DFT results

formula, space group, functional, net magnetization [μB/atom]
BaRuP, P4/nmm, r²SCAN+rVV10, 0.0